Simulation summary

Formula & Symmetry & Case & Theory & Remark & Result \\
\hline
Sr5Mg4Zn & P4/mmm & (101) surface, 11.9 Å film & GGA-PBEsol & - & E$_{surf}$ 0.62 J/m² \\
In$_2$Al$_2$N$_3$P & Pm & - & TASK & - & density of states within about 0.4 eV of the Fermi energy 0.021 states/eV per atom \\
BiInO3 & Pnma & - & LDA & - & calculated widest DOS gap near the Fermi level E$_F$ 2.294 eV; calculated highest occupied to lowest unoccupied eigenvalue gap 2.294 eV \\
Pb3Sn2S4Se & I4mm & Sb substituting for Sn (next to 2 S and 4 Se), 1 in 10 & HSE & - & calculated highest occupied to lowest unoccupied eigenvalue gap 0.000 eV \\
IrRuCo$_2$Ni$_4$Al$_8$ & Fmm2 & - & PET-OMat-S (machine-learned potential) & - & E$_{form}$ -0.68 eV/atom \\
ordered Zn$_4$Al$_{0.5}$Ga$_{0.5}$ & C2/m & - & PET-OMAD-S (machine-learned potential) & - & Voigt–Reuss–Hill shear modulus 14.04 GPa; modulus of elasticity (Hill average) 39.79 GPa; highest Γ-point phonon frequency of the simulation cell 299.6 cm-1; polycrystalline Poisson's ratio ν (Hill average) 0.417; polycrystalline longitudinal elastic wave velocity v$_l$ 3.754 km s⁻¹; polycrystalline transverse sound velocity 1.417 km s⁻¹ \\
HfTiVSe$_6$ & Cm & two-dimensional structure, 1 ML & vdW-DF-cx & doubtful: it includes the strain energy of another functional's geometry & E$_{form}$ -0.99 eV/atom \\
RuCuAl$_3$ & I4mm & neutral antisite Ru on the Cu sublattice, 25-atom simulation cell & LDA & - & density of states within about 0.4 eV of the Fermi energy 0.235 states/eV per atom \\